Simulation summary

According to transition-state theory on optB88-vdW//r²SCAN+rVV10 (no better than guessing on published processes), the initial uptake of RuO4 after the inhibitor HCOOH (100 Pa; a layer with a one-molecule gap in each cell wherever it stays) on clean (100) face of TiN versus amorphous Si3N4 carrying 4.3 NH2 and 4.3 NH groups per square nanometer (precursor supplied at 10 Pa) (remark: r2SCAN+rVV10 missed its lab check on sticking probabilities; first steps on ideal surfaces, not a film's selectivity; one patch of a glass that a learned potential made; the slab has a lower form; this approach missed its lab check on selectivity; uptake on Si3N4 may be too low; uptake on TiN(100) may be too high) has a log10 of the uptake rate on TiN(100) over that on Si3N4 (150 °C) of 4.2, a log10 of the uptake rate on TiN(100) over that on Si3N4 (250 °C) of 4.1 and a log10 of the uptake rate on TiN(100) over that on Si3N4 (350 °C) of 4.1.